Simulation summary

In experiments on unstrained CaTiO3 (orthorhombic perovskite, Pnma), the smallest direct gap is 3.5 eV (Gamma-Gamma, approximate). SCAN0 predicts that tetragonal calcium titanium trioxide (-2.25% strain along the [001] axis, no transverse cell relaxation) has a calculated lowest direct bandgap of 4.988 eV.

TASK predicts that RbInS$_2$ [R$\bar{3}$m] (cell parameters taken from RbRhS$_2$) has a calculated lowest direct bandgap of 4.086 eV.